chalcopyrite AgInS2 in I-42d, temperature: 600, bands: hse06, carriers: holes, doping: 19 / strained cells' levels (r2SCAN, without spin-orbit coupling) / hole deformation potential: 2.8 eV
cesium copper oxide (CsCu3O2) in P-3m1, temperature: 300, bands: hse06, carriers: holes, doping: 19 / strained cells' levels (r2SCAN, without spin-orbit coupling) / hole deformation potential: 1.0 eV
ordered Mg0.75Hg0.25As4 in C2, temperature: 300, bands: hse06, carriers: holes, doping: 19 / strained cells' levels (r2SCAN, without spin-orbit coupling) / hole deformation potential: 2.9 eV
Ba6N2Se3 in R-3c, temperature: 600, bands: hse06, carriers: holes, doping: 19 / strained cells' levels (r2SCAN, without spin-orbit coupling) / hole deformation potential: 1.5 eV
Cu3AuO2 in R-3m, temperature: 600, bands: hse06, carriers: holes, doping: 19 / strained cells' levels (r2SCAN, without spin-orbit coupling) / hole deformation potential: 3.7 eV
yttrium rhodium telluride (YRhTe) in F-43m, temperature: 600, bands: hse06, carriers: holes, doping: 19 / strained cells' levels (r2SCAN, without spin-orbit coupling) / hole deformation potential: 1.3 eV
zirconium tin selenide (ZrSn2Se4) in Pbam / strained cells' levels (r2SCAN, without spin-orbit coupling) / hole deformation potential: 1.7 eV
half-Heusler ThRhSb, temperature: 900, bands: hse06, carriers: holes, doping: 19 / strained cells' levels (r2SCAN, without spin-orbit coupling) / hole deformation potential: 1.6 eV